Computed values

[HSE06] magnesium sulfate (MgSO₄) [I-4, no. 82], +1% uniaxial strain parallel to [001]: lattice constant a = 5.246 Å, lattice constant c = 7.730 Å, density = 1.879 g/cm³, mean distance to the nearest neighbour = 1.536 Å, shortest distance from O to its first shell of neighbours = 1.458 Å, longest distance from O to its first shell of neighbours = 1.458 Å [experimental value: unstrained MgSO4 (orthorhombic): density 2.93 g/cm³]